Simulation summary

r²SCAN gives a (100)-oriented Er2Mo2C3 surface (C2/m, #12) (Er termination above Mo and, on the other side, C termination above Er) an avg. surface energy γ_s of 2.51 J/m^2 and a tensile surface stress averaged over both faces and all in-plane directions of -0.1 N/m.